Al(CH3)3F* + RhF5* → Al(CH3)2F* + Rh(CH3)F5* on Rh(111) by harmonic transition-state theory on r²SCAN+rVV10//rev-vdW-DF2 (remark: the same calculation in rev-vdW-DF2 missed its lab check on barriers; a bond is so stretched that an adsorbate may be little more than its pieces; a pose with a barely broken bond is lower; only an estimate, as no saddle converged; the slab's lower magnetic state isn't used; further bonds break past the saddle) => log10 of the forward rate constant in s⁻¹ (200 °C, per site at unit coverages) 8.1, log10 of the forward rate constant in s⁻¹ (300 °C, per site at unit coverages) 8.8, log10 of the forward rate constant in s⁻¹ (400 °C, per site at unit coverages) 9.3
W(110) (bare) against a-Si3N4 terminated by NH2 at 4.3 per nm² and NH at 4.3 per nm², initial uptake of Hf(NO3)4 after the inhibitor aniline (100 Pa; a layer with a one-molecule gap in each cell wherever it stays), precursor pressure at the surface 10 Pa by transition-state theory on optB88-vdW//r²SCAN+rVV10 (no better than guessing on published processes) (remark: r2SCAN+rVV10 missed its lab check on sticking probabilities; first steps on ideal surfaces, not a film's selectivity; one patch of a glass that a learned potential made; the slab has a lower form; this approach missed its lab check on selectivity; uptake on Si3N4 may be too high; uptake on W(110) may be too high) => log10 of the uptake rate on W(110) over that on Si3N4 (150 °C) 0.0, log10 of the uptake rate on W(110) over that on Si3N4 (250 °C) 0.5, log10 of the uptake rate on W(110) over that on Si3N4 (350 °C) 1.4
sphalerite-structure GaN:(Zn,Mo) with 12.5 at.% Zn and 4.17 at.% Mo relative to all cations, 0 GPa, Ga40Zn6Mo2N48 quasirandom supercell, single configuration by LDA (remark: not checked against measurements) => lattice constant a 4.480 Å
C substituting for one Si atom at a depth of 5.1 Å in Si/Ti-terminated Ti5Si3(0001) by rev-vdW-DF2 (remark: this method missed its lab check on pure metals) => substitution energy (C taken from gaseous CH4 minus 2 H2, Si returned to solid Si) 2.83 eV
polar orthorhombic HfO2 in Pca21, orthorhombic, N_O-Si_Hf pair, ground-state configuration in each charge state by HSE06 (remark: not checked against measurements) => relaxation volume (charge +3, Fermi level at the valence band top) -1.6 Å³, relaxation volume (charge +3, Fermi level at the conduction band bottom) 2.6 Å³, slope of the formation energy with tensile biaxial strain in the (001) plane (charge +3, Fermi level at the valence band top) -48 meV/%, slope of the formation energy with tensile strain under uniaxial stress along [100] (charge +3, Fermi level at the valence band top) -23 meV/%
Cu in Fm-3m, cubic, free-standing (111) slab, 0.62 nm thick,, 3-monolayer film, J ∥ [10-1], 300 K by PBEsol on rescaled r²SCAN geometries (remark: not checked against measurements) => ballistic conductance per width (Fermi level shifted by -0.2 eV) 9.82 G₀/nm, ballistic conductance per width (Fermi level shifted by -0.1 eV) 10.2 G₀/nm, ballistic conductance per width (Fermi level shifted by +0.1 eV) 10.6 G₀/nm, ballistic conductance per width (Fermi level shifted by +0.2 eV) 10.6 G₀/nm
a-InGaZnO4 at a low density of 5.53 g/cm³, Ga atom (bonded to 4 O; 3.08 Å from the defect) at interstitial H (charge -1; as H on metal; nearest metals Zn at 1.6 Å, Zn at 2.0 Å, Zn at 2.6 Å, Ga at 3.1 Å and Ga at 3.2 Å) by LAK on r²SCAN geometries (remark: such values missed their lab check; a learned potential made the glass; usually not the lowest form at this charge) => quadrupole coupling C_Q of ⁷¹Ga -18.9 MHz
clean tungsten (110) surface, reaction Mo(NMe2)4 → Mo(NMe2)3* + NMe2* (Mo(NMe2)4 = tetrakis(dimethylamido)molybdenum) at a full inhibitor layer of (dimethylamino)trimethylsilane (bound by SiMe3(NMe2) → SiC5H14N* + ½ H2; 2.0 per nm²), simulation cell cross-section 1.48 nm² by r²SCAN+rVV10 (remark: the inhibitors move aside, over an unknown barrier) => reacting Mo-N distance at the transition state 2.74 Å, reacting N-W distance at the transition state 3.37 Å
free-standing (101) slab of tetragonal (P42/nmc) Hf0.5Zr0.5O2 with 5 cation layers, indexing cell: 3.6 × 3.6 × 5.2 Å, cation order: alternating Hf/Zr planes, H2O coverage: 3 per 45 Å² cell on each face by PBEsol on r²SCAN+rVV10 geometries (remark: not checked against measurements; it may have no barrier to the lower form; sensitive to the arrangement of H; only metastable) => magnitude of the difference between its faces' vacuum levels 0.28 eV
gaseous BiBr3⁻, doublet, anion of: bismuth tribromide by ωB97X-D3(BJ) => harmonic wavenumber (mode 1 of 6 in ascending order) 5 cm-1, harmonic wavenumber (mode 2 of 6 in ascending order) 27 cm-1, harmonic wavenumber (mode 3 of 6 in ascending order) 47 cm-1, harmonic wavenumber (mode 4 of 6 in ascending order) 156 cm-1, harmonic wavenumber (mode 5 of 6 in ascending order) 159 cm-1, harmonic wavenumber (mode 6 of 6 in ascending order) 210 cm-1
non-crystalline SiO2 with 4.1 surface OH groups per square nanometer, WF6 adsorbed on a full inhibitor layer of (dimethylamino)trimethylsilane (bound by SiMe3(NMe2) + H* → SiC3H9* + C2H7N; 2.8 per nm²), 1.45 nm² surface unit cell, gas-phase pressure of 10 Pa by transition-state theory on optB88-vdW//r²SCAN+rVV10 (remark: not checked against measurements; one patch of a glass that a learned potential made; the slab has a lower form; with estimated vibrations) => log10 of the equilibrium fractional coverage by the intact molecule, ignoring reactions (400 °C) -9.3
the gas-phase dissociative electron attachment e⁻ + Te(tBu)F → Te(tBu) + F⁻ by ωB97M-V//ωB97X-D3(BJ) (remark: not checked against measurements) => thermochemical threshold energy at 0 K 0.28 eV
gas-phase dissociation InMe2(O2CH)⁺ → InMe(O2CH) + CH3⁺ by ωB97M-V//ωB97X-D3(BJ) (remark: not checked against measurements) => dissociation energy at 0 K 3.68 eV
V_O + 2 H near the a-Al2O3/a-SiO2 interface, within non-crystalline Al2O3, 2.1 Å from interface no. 1 by r²SCAN (remark: one site in one model; the passivant doesn't stay bonded at the defect; an unsure charge correction; the same calculation in HSE06 missed its lab check) => transition level above valence band of amorphous Al2O3 (+4/+2) 1.20 eV
zinc-blende SiGe in F-43m, Hf on Si's site, an ordered alloy, in its lowest form at each charge by HSE06 (remark: not checked against measurements) => change in formation energy at a hydrostatic volume change of -1.5% (charge 0) 127 meV, change in formation energy at a hydrostatic volume change of +1.5% (charge 0) -123 meV, change in formation energy at -2% biaxial strain in the (001) plane (charge 0) 190 meV, change in formation energy at +2% biaxial strain in the (001) plane (charge 0) -232 meV, change in formation energy at -1% strain under uniaxial stress along [110] (charge 0) 46 meV, change in formation energy at +1% strain under uniaxial stress along [110] (charge 0) -57 meV
wurtzite Al0.67Sc0.33N alloyed with Ca at 2.08% of the metal sites and O at 2.08% of the non-metal sites, 0 GPa, Al31Sc16CaN47O quasirandom supercell, single configuration by PBEsol (remark: the same calculation in r2SCAN+rVV10 missed its lab check) => optical permittivity perpendicular to c 5.41, optical permittivity along c 5.70
wurtzite AlN in P63mc, Mg on Al's site next to a vacancy of N, in its lowest form at each charge by DD-r²SCAN (remark: not checked against measurements) => lowest principal value of the elastic dipole (positive if it expands the crystal) (charge +1, Fermi level at the valence band top) 6.4 eV, middle principal value of the elastic dipole (positive if it expands the crystal) (charge +1, Fermi level at the valence band top) 7.3 eV, highest principal value of the elastic dipole (positive if it expands the crystal) (charge +1, Fermi level at the valence band top) 12.8 eV
amorphous oxide of In and Ga in the atomic ratio 1:1, In atom (bonded to 6 O; 2.91 Å from the defect) at an O vacancy holding two H (charge +2; as one H on metal and a hydroxyl; the missing O was bonded to 1 In and 2 Ga; nearest metals Ga at 1.8 Å, Ga at 1.9 Å, In at 2.4 Å, Ga at 3.4 Å and In at 3.8 Å) by LAK on r²SCAN geometries (remark: such values missed their lab check, which had only other elements; a learned potential made the glass) => quadrupole coupling C_Q of ¹¹⁵In 173 MHz
cyclo[CH(SiCl2)CHCHCHCH]/TiSi(210) (Si termination, b < c < a) by RPBE//rev-vdW-DF2 (remark: the same calculation in rev-vdW-DF2 missed its lab check) => formation energy (against HCl(g), SiH4(g), CH4(g) and H2(g)) 4.83 eV
an isolated pair of neutral N and Mn atoms, lowest electronic state found, classical scattering by the repulsive part of the potential, by centre-of-mass energy by scalar-relativistic LDA (remark: not checked against measurements) => momentum-transfer cross section (at 100 eV) 1.82 Å², momentum-transfer cross section (at 300 eV) 1.11 Å², momentum-transfer cross section (at 1000 eV) 0.535 Å², momentum-transfer cross section (at 3000 eV) 0.222 Å²
the reaction CH2CHC(O)CHCCHC* + O* → CHCHC(O)CHCCHC* + OH* on Ru(0001) by RPBE//rev-vdW-DF2 (remark: not checked against measurements) => reaction energy (each species adsorbed separately) 0.49 eV
polar Pca2₁ Hf0.5Zr0.5O2 containing Mg on 3.12% of cation sites together with compensating O-site vacancies on 1.56% of O sites, in-plane cell vectors of the polar phase's (001) plane scaled by +2% biaxial strain, own orientation of lowest energy, one special quasi-random Zr16Hf15MgO63 cell by r²SCAN (remark: not checked against measurements) => shortest edge of the pseudocubic cell 4.998 Å, middle edge of the pseudocubic cell 5.150 Å, longest edge of the pseudocubic cell 5.363 Å
a-Ga2O3 with interstitial Cl, site where it relaxes to chloride at q = -1, with Cl–Ga bonds of 2.35 and 2.55 Å, Fermi level at the CBM, referenced to ½Cl2 by DD-PBE0 (remark: a learned potential made the glass; not checked against measurements; one site in one model) => formation energy (charge -1) -1.25 eV
wurtzite Al0.83Sc0.17N with 50% Ga on the cation sublattice, 0 GPa, Ga24Al16Sc8N48 quasirandom supercell, single configuration by LDA (remark: the same calculation in r2SCAN+rVV10 missed its lab check) => electromechanical coupling kt² 6.7 %
surface reaction SiClF_ads → SiCl_ads + F_ads on NiSi(010) terminated by both Ni and Si atoms (axis convention b < a < c) by rev-vdW-DF2 => F-Si distance in the transition state (breaking bond) 1.72 Å, magnitude of the transition state's imaginary frequency (rigid slab) 57 cm-1, net Bader charge on the adsorbate in the transition state -0.16 e, zero-point correction to the forward barrier -0.02 eV
clean molybdenum (110) surface, reaction GaMe3 → GaMe2* + Me* (GaMe3 = trimethylgallium) at a full inhibitor layer of (dimethylamino)trimethylsilane (bound by SiMe3(NMe2) → SiC5H14N* + ½ H2; 2.0 per nm²), less one molecule per cell,, 1.54 nm² surface unit cell, gas-phase pressure of 10 Pa by transition-state theory on optB88-vdW//r²SCAN+rVV10 (remark: not checked against measurements; from a constrained structure, not a true saddle; the true top may be higher; with estimated vibrations) => log10 of the rate constant of the reaction from the adsorbed state in s⁻¹ (250 °C) 11.0
β-Si3N4(0001) with 6.0 × 10^14 cm⁻² NH2 and 6.0 × 10^14 cm⁻² NH, etch step (*N)2(*NH)Si(NH2) + H2O(g) → (*N)(*NH)Si(NH2)(OH) + *NH (H2O breaking the Si-N back bond (to *N)), 1.50 nm^2 surface supercell by ωB97M-V//r²SCAN+rVV10 with a CCSD(T) cluster correction (remark: not checked against measurements) => adsorption energy before reaction (negative if bound) -0.43 eV, reaction energy (from the separated reactants to the product) 1.01 eV
amorphous Al2O3 bearing 7.2 fluorine atoms per square nanometer, C atom (bonded to 3 H and N; one of 2 alike) of intact adsorbed HNMe2, 0.90 nm⁻² coverage by PBEsol ΔSCF on r²SCAN+rVV10 geometries (remark: its lab check passed, but had no case like this; one small patch, and a learned potential made the glass; the surface is metastable, as it has a lower form) => core-level C 1s binding energy (from the vacuum level of the adsorbate-free surface, calibrated to one measured line) 292.38 eV
gas-phase dissociation Mo(EtCp)(CO)2(NO)⁺ → Mo(EtCp)(CO)2 + NO⁺ by ωB97M-V//ωB97X-D3(BJ) (remark: not checked against measurements; far from the other functionals; the double hybrid and the other functionals disagree) => dissociation energy at 0 K 5.17 eV
bond cleavage in gaseous NbF2Cl3⁻ yielding NbF2Cl2⁻ and a neutral Cl atom by ωB97M-V//ωB97X-D3(BJ) (remark: not checked against measurements; a ground state's spin is unsure) => dissociation energy at 0 K 4.34 eV
amorphous 2:1:3 indium-gallium-zinc oxide, In atom (neighbours O at 2.11, 2.13, 2.16, 2.19 and 2.19 Å; nearest metal Zn at 2.93 Å; 2.36 Å from the defect) at an O vacancy (charge +1; the missing O was bonded to 2 In and 2 Zn; nearest metals In at 1.9 Å, Zn at 2.1 Å, In at 2.4 Å, Zn at 2.5 Å and Zn at 3.5 Å) by HSE06 on r²SCAN geometries (remark: not checked against measurements; a learned potential made the glass; this method's Ga and In couplings were 30 to 70% too small in two measured radicals; the isotropic part lacks core polarization; this form is never the stable one in HSE06) => isotropic ¹¹⁵In hyperfine coupling 67.8 MHz, principal ¹¹⁵In hyperfine value (smallest in size) 60.3 MHz, principal ¹¹⁵In hyperfine value (middle in size) 61.9 MHz, principal ¹¹⁵In hyperfine value (largest in size) 81.1 MHz
clean GaAs(111)A-(2×2) surface, reaction As2(g) → As2* (adsorption of a growth species), periodic surface cell, 1.66 nm² by HSE06-D3(BJ)//r²SCAN+rVV10 (remark: not checked against measurements; includes a rearrangement of the surface) => adsorption energy (negative if bound) -1.43 eV